Computed values

CO2 (carbon dioxide) (#136) (under an applied pressure of 1 GPa) was studied in rev-vdW-DF2, where its lowest Γ-point phonon frequency excluding acoustic modes (imaginary reported as negative) equals 111.4 cm^-1.
Within MACE-MPA-0 (machine-learned potential), PuSe2 (P4/nmm) (+1% biaxial strain in the (001) plane) is found to have an energy difference ΔE with respect to the unstrained lattice of 2.110 meV/atom and a mean biaxial stress (tension positive) of 1.434 GPa.
Within MN15, C9H4Cl3IO (#2) is found to have a theoretical lowest direct bandgap of 6.208 eV.
MnAgS2 (#160) was studied in SevenNet-l3i5 (machine-learned potential), where its volume per atom equals 17.5 Å3/atom.